First-principles data

Calculations on the first transition state in the aqueous cleavage of the Si-Si bond of SiH2(SiH3)-SiH3 (a cluster model of silicon) by HF2⁻ (2 further explicit waters, etchant at 1 mol/L, associative path; at this point: Si-F forms) with ωB97M-V/SMD//B3LYP-D4 yield a Wiberg bond index of the Si–Si bond to the leaving group of 1, an intrinsic atomic orbital (IAO) charge on the Si center of 0.30 e, an IAO-derived partial atomic charge on the Si being displaced of 0.39 e and a Wiberg index of the developing Si···F bond of 0.13.

Calculations on the first transition state in the aqueous cleavage of the Si-Si bond of SiH2(NH2)-SiH3 (a cluster model of silicon-rich nitride) by HF (3 further explicit waters, etchant at 1 mol/L, associative path; at this point: Si-F forms) with ωB97M-V/SMD//B3LYP-D4 yield a Wiberg bond index of the Si–Si bond to the leaving group of 0.99, an intrinsic atomic orbital (IAO) charge on the Si center of 0.77 e, an IAO-derived partial atomic charge on the Si being displaced of 0.41 e and a Wiberg index of the developing Si···F bond of 0.14.